Crystal	Space group	System	Method	Remark	Result
GaN(101̄0) carrying 6.1 × 10¹⁴ HF cm⁻² on a termination of one OH per top Ga and one H per top N	-	0.99 nm² cell	rev-vdW-DF2//r2SCAN+rVV10	a rebuilt layer, which a real surface needn't reach	ΔE_vac vs. the unmodified surface (referenced to the potential deep in the slab) -0.52 eV
a-HfO₂/a-Al₂O₃ stack	-	O atom (bonded to 1 Al at 1.95 Å and 3 Hf at 2.15 to 2.25 Å; 4.5 Å from the defect's centre; 1.2 Å into the amorphous HfO2 from the interface) at interstitial H (charge -1; 3.5 Å into the amorphous HfO2 from the interface) in a stack	HSE06 ΔSCF	atoms' shifts narrowly missed their lab check; one small model of the interface; includes a wider rearrangement of the stack	defect-induced shift in the O 1s binding energy of the same atom -0.16 eV
Al at the Σ7 (321)[-111] symmetric tilt grain boundary in fcc Ir	-	1.21 solute atoms per nm²	DFT (r2SCAN)	this method missed its lab check	E_seg at the most stable site (reference: most stable site in bulk Ir, negative = bound) -0.08 eV
*CH₃OH → *CH₃O + *H on NiAl(100) (Al-terminated)	-	-	rev-vdW-DF2	-	O–H distance in the transition state, breaking bond 1.28 Å; rigid-slab imaginary frequency at the first-order saddle point, given as a positive number 1320 cm^-1; net Bader charge on the adsorbate in the activated complex -0.79 e; ΔZPE‡ (forward) -0.18 eV
the reaction AlH(CH3)2* → AlH(CH3)* + CH3* on Al-terminated Al3Ta(110) precovered with 17.2 Al per nm²	-	1.4 nm² cell	harmonic transition-state theory on RPBE//rev-vdW-DF2	the surface itself rearranges; the barrier may be too high, as the path starts above the reactants' lowest state	log10 of the reverse rate constant in s⁻¹ at 300 °C, per site at unit coverages 9.8
ZrSiO₄	I4₁/amd, No. 141	gold dopant on a zirconium site	r2SCAN with HSE06 band edges	a charge may not be stable; the carriers may be the host's own	max. stable charge state q 3 e
cleavage of the Hf-N bond by aqueous F⁻ in the HfF₃-NH₂ cluster model of an oxidized Hf nitride surface	-	3 further explicit waters, etchant at 1 mol/L, a path on which the metal first binds the new group	ωB97M-V/SMD//B3LYP-D4	this method missed its lab check; includes the metal's uptake of water; the metal may hold too few waters	Gibbs free energy of the reactant complex relative to the separated reactants at 25 °C -149.5 kJ mol⁻¹; Gibbs free energy of the first transition state (Hf-F bond formation) relative to the separated reactants at 25 °C -115.7 kJ mol⁻¹; intermediate free energy referenced to the free reactants (bond not yet broken, entering group other than water bonded to the metal, 25 °C) -187.4 kJ mol⁻¹; Gibbs energy at 25 °C of the second transition state, where the hafnium–nitrogen bond breaks, referenced to infinitely separated reactants -138.5 kJ mol⁻¹; free energy of the product complex with respect to the isolated reactants at 25 °C -181.2 kJ mol⁻¹
step in which adsorbed CHCHCHC and adsorbed O react to give adsorbed CCHCHC and adsorbed OH on Pt(111)	-	-	RPBE//rev-vdW-DF2	-	barrier height from the separately adsorbed reactants 1.58 eV
H interstitial in an amorphous Sn-Zn mixed oxide (Sn:Zn = 1:1 by moles of metal)	-	mean over O sites bonded to 1 Sn + 3 Zn	DFT (r2SCAN)	a learned potential made the glass; not checked against measurements	energy relative to the average O site, charge +1 -0.07 eV
A-La₂O₃	-	complex formed by a silicon dopant on a lanthanum site and a nitrogen dopant on an oxygen site, charge +1, spin 1/2, on the O site with 6 La at a mean 2.73 Å, about Cs symmetry, nucleus: La with 6 O at 2.37 to 2.68 Å and 1 N at 2.69 Å, 2.69 Å from the atom with the most spin, mean of 2 alike	PBEsol on HSE06 geometries	this charge is never the stable one	local spin population from Voronoi analysis -0.001 electrons
AlN(10-10), with one NH2 on each top Al and one H on each top N	-	surface Al atom (bonded to 3 N, and to F of the adsorbate; 1.8 Å below the adsorbate-free surface's top heavy atom) beside reacted WF6 (split into F5H2NW (with NH2 from the slab, on N) and F (on Al)), coverage 1.08 per nm²	HSE06 ΔSCF on r2SCAN+rVV10 geometries	its lab check passed, but had no case like this; its calibration, in a metal, may not carry over; other products may be lower	Al 2p3/2 core-level binding energy (CLBE, from the surface's pre-adsorption vacuum level, aligned to one measured peak) 77.72 eV
Si₀.₅Ge₀.₅(100), with OH on each dimer's Si and H on its Ge, on alternate sides of the row	-	band of the Ge-H stretch of GeH bonded to Ge and two Si (one mode per cell) at the reacting site after the step O-H* + SiMe3(NMe2) → O-SiMe3* + HNMe2, 1.2 nm² cell	rev-vdW-DF2	not checked against measurements; one random arrangement of the alloy; the product may have lower forms	infrared intensity I_⊥ (per cell, field perpendicular to the surface plane) 26 km/mol
hexagonal BN	-	nitrogen-on-boron antisite, at the measured lattice, charge +2, D3h symmetry, atom: the defect's N, with 3 N as neighbours	DFT (r2SCAN)	-	largest eigenvalue of the on-site force-constant matrix (all other atoms held fixed) 62.4 eV/Å²; intermediate principal value of the onsite force-constant tensor Φ_ii (all other atoms clamped) 61.9 eV/Å²; on-site IFC (softest axis, other atoms fixed) 18.1 eV/Å²
nitrogen vacancy with an added oxygen atom near the interface of Si₃N₄ deposited on the polar faces of GaN	-	3.9 Å into the GaN from interface 1, the Ga face, (0001), of GaN against Si3N4	hybrid DFT (HSE06)	one site in one model; not checked against measurements	O binding energy at fixed charge state q = +1 (free-atom reference, positive = bound) 7.82 eV; binding energy (BE) relative to gas-phase atomic O (E_F − E_VBM = 0 in GaN, positive means bound) 6.89 eV; O binding energy E_b (free-atom reference, positive if bound, E_F at GaN midgap) 7.82 eV; binding energy relative to an isolated O atom with the Fermi level at the conduction band minimum of GaN (positive = bound) 7.32 eV
Ti–O bond cleavage in the titanium silicate cluster model Ti(OH)₃–OSi(OH)₃ by HF with H₃O⁺ in aqueous solution	-	3 further explicit waters, etchant at 1 mol/L, its parts already together, a path on which the metal first binds the new group	B3LYP-D4/C-PCM	this method missed its lab check; the metal has fewer neighbors than in many solids, so may react far more easily than its film; the metal may hold too few waters; ωB97M-V's barriers on metals are below measured ones; forms with a further bridge, which can be much lower, were left out	G(top) − G(bottom) at 25 °C for the two points that set the ωB97M-V barrier 27.8 kJ mol⁻¹
initially clean, unterminated 4H-SiC(112̄0) after adsorbing 1.9 nm⁻² of Br	-	1.07 nm² cell	r2SCAN+rVV10	-	mean QTAIM (Bader) atomic charge of added Br bonded to 1 C -0.11 e; mean length of the Br-C bonds formed by added Br with C coordination number 1 1.978 Å
gas-phase ligand exchange between GaH₂(CH₃) and AlH₃ to form GaH₃ and AlH₂(CH₃)	-	-	PW6B95-D3(BJ)//ωB97X-D3(BJ)	not checked against measurements; the saddle lies below the separated products	singlet TS enthalpy relative to isolated reactants (T = 298 K) -48.7 kJ mol⁻¹
monoclinic HfO₂	-	technetium dopant on a hafnium site, charge +2, spin 1/2, about C1 symmetry, nucleus: Hf with 7 O at 2.02 to 2.27 Å, 3.32 Å from the atom with the most spin	PBEsol on HSE06 geometries	-	local spin population from Voronoi analysis 0.002 electrons
reaction Al(C₂H₅)F₂* → Al(C₂H₅)F* + F* on Al-terminated D023-ZrAl₃(110)	-	-	rev-vdW-DF2	-	Al–F distance in the transition state, breaking bond 3.24 Å; rigid-slab imaginary frequency at the first-order saddle point, given as a positive number 83 cm^-1; net Bader charge on the adsorbate in the activated complex -1.44 e; ΔZPE‡ (forward) -0.02 eV
reaction TaCp(CO)4(g) + 2 SiH3N(CH3)2(g) → TaSi2(s) + 2 CH3NCH2(g) + 5/2 C2H4(g) + 4 CO(g) + 3/2 H2(g)	-	-	optB88-vdW//rev-vdW-DF2	this method missed its lab check, putting depositions too far uphill	ZPE-uncorrected reaction energy (electronic energies only) 5.37 eV; free energy change of the reaction at 200 °C, 1 bar of each gas 0.28 eV; free energy change of the reaction at 300 °C, 1 bar of each gas -0.71 eV; free energy change of the reaction at 400 °C, 1 bar of each gas -1.69 eV
interstitial O near the interface of Al2O3 on GaN(0001)	-	3.8 Å into the amorphous Al2O3 from interface 1, the Ga face, (0001), of GaN against Al2O3, bonded to 2 Al + 1 Ga at charge 0, bonded to 2 Al + 1 Ga at charge -2	HISS	one site in one model; shallow levels aren't counted; includes a wider rearrangement of the stack; the defect moves or rebonds away from this site	equilibrium charge state with E_F = E_VBM of GaN 0.00 e; q (E_F at GaN CBM) -2 e
CoSi	P2₁3, No. 198	P trapped at a vacancy of Co, P next to 6 Co and 4 Si, one Si atom moved from its own site to a site of Co, including the vacancy's formation, P taken from PH3 with release of H2, removed Co referred to the pure element	RPBE on rescaled r2SCAN geometries	not checked against measurements	dissolution energy neglecting zero-point vibrations 3.70 eV; zero-point-corrected dissolution energy (zero-point term from r²SCAN) 3.53 eV
a single Au adatom on Os(0001)	-	-	DFT (PBEsol)	the same calculation in r2SCAN+rVV10 missed its lab check on barriers	lowest-barrier direction's hop activation energy 0.138 eV
rhombohedral TiBaO₃	-	iridium dopant on a barium site	r2SCAN with HSE06 band edges	such peaks were too low in GaN	luminescence band maximum for radiative capture of an electron by the defect with charge +3 1.24 eV
nitrogen vacancy with added hydrogen near the interface between Si₃N₄ and (001) silicon	-	0.3 Å into the amorphous Si3N4 from interface 1	DFT (r2SCAN)	one site in one model; the defect moves or rebonds away from this site; includes a wider rearrangement of the stack; its depth differs with its charge; not checked against measurements	H detachment energy to a free atom (electron chemical potential at the Si conduction band bottom, positive if bound) 1.79 eV
MgSiO₃ in the amorphous state	-	one He atom, at one cell's lowest site, centred 2.37 Å from the nearest atom of the undisturbed glass, closest contact He to O 2.48 Å	rev-vdW-DF2 on r2SCAN+rVV10 geometries	not checked against measurements; a learned potential made the glass	incorporation energy E_inc (free-gas reference, negative means bound) 0.13 eV
amorphous oxide of In and Zn in the atomic ratio 1:2	-	In atom (bonded to 5 O at 2.08 to 2.29 Å), defect-free, quenched sample 7	DFT (r2SCAN)	such values missed their lab check, which had only other elements; a learned potential made the glass	¹¹⁵In quadrupolar coupling constant C_Q 345 MHz; EFG tensor asymmetry 0.46
an extra Pt atom in amorphous Ta39Al14N47	-	relaxed from the largest voids, mean over sites	DFT (r2SCAN)	not checked against measurements; a learned potential made the glass; an estimate, as the glass settled further at some sites	solution energy with bulk platinum as the reference state -0.24 eV
gas-phase protolysis MoH2Cp2 + (CH3)3CNH2 → MoH((CH3)3CNH)Cp2 + H2	-	-	ωB97M-V//ωB97X-D3(BJ)	this method missed its lab check on transition metals' reaction enthalpies	enthalpy of reaction at 298 K 71.5 kJ mol⁻¹; Δ_rG(100 °C, 1 bar) 93.4 kJ mol⁻¹; Δ_rG(200 °C, 1 bar) 99.4 kJ mol⁻¹; Δ_rG(300 °C, 1 bar) 105.0 kJ mol⁻¹; Δ_rG(400 °C, 1 bar) 110.4 kJ mol⁻¹
Ge_2Si≡Ge• centre near the interface of SiO₂ on relaxed Si₀.₂₅Ge₀.₇₅(001)	-	0.5 Å into the Si0.25Ge0.75 from interface 2, total charge -1, reaction: Ge-H + H in a bond of the channel → bare Ge + H2	HSE06 + transition-state theory with a kT/h prefactor	one path at one site in one model; the bonds that change differ from those named; the products have a lower arrangement; this method missed its lab check	log10 of the ZPE-corrected reverse rate constant in s⁻¹ at 125 °C 8.6; log10 of the ZPE-corrected reverse rate constant in s⁻¹ at 400 °C 10.6
gaseous IrH(CH3)Cl3	-	-	PW6B95-D3(BJ)//ωB97X-D3(BJ)	a species has a lower, rearranged form; strong spin-orbit coupling is left out	spin-splitting energy E(S = 1) − E(S = 0) 14.2 kJ mol⁻¹
unsupported (001) slab of rutile SnO₂ (space group P42/mnm) containing 10 cation layers	-	with 1 HF taken up on each face per 23 Å² cell	r2SCAN+rVV10	not checked against measurements; sensitive to the arrangement of H	mean bond length of F bound to 1 cation (at the face with the lower vacuum level) 1.91 Å; mean Bader charge of F bound to 1 cation (at the face with the lower vacuum level) -0.70 e; mean d(M–O_2c) on the lower-E_vac face 1.97 Å; Bader charge averaged over O sites bound to 2 cations on the face of lower vacuum level -1.24 e; ⟨d(OH–cation)⟩ for OH shared by 2 cations (lower-vacuum-level surface) 2.11 Å; mean Bader charge on OH coordinated to 2 cations on the lower-vacuum-level side -0.63 e